Computed values

At the r²SCAN level, the (11-20) surface of InAu2Bi [P-6m2] (4.4 Å film) (remark: doubtful: it includes the strain energy of another functional's geometry) shows an E_surf of 0.57 J m⁻².
According to PBEsol, the (001) facet of Si (8.2 Å thick hydrogen-passivated film) has an electron affinity χ of 3.75 eV.
According to PBE, ordered Na0.5Li0.5CaHSiO4 [P1] has a volume of 11.5 Å³ per atom.
At the LDA level, the (11-20) facet of TiNbAlC [P-6m2] (7.7 Å thick film) shows an average DOS within approximately ±0.2 eV of the Fermi level of 0.590 states/eV per atom.
According to PET-OMat-S (machine-learned potential), Hg_Na in ordered Na0.5Li0.5NbO3 [R3] (1 of 4 replaced) has a substitution energy of 4.09 eV.
According to LDA, Hf6C5 [C2/m] has an average DOS within approximately ±0.4 eV of the Fermi level of 0.230 states/eV per atom.
According to SCAN, CoNi4Al3Si2 [Amm2] (remark: doubtful: it includes the strain energy of another functional's geometry) has a formation enthalpy of -0.64 eV/atom.
At the r²SCAN level, Mg substituting for Ag in AgCuIn4 [I422] (1 in 4) (remark: doubtful: it includes the strain energy of another functional's geometry) shows a substitution energy of 0.09 eV.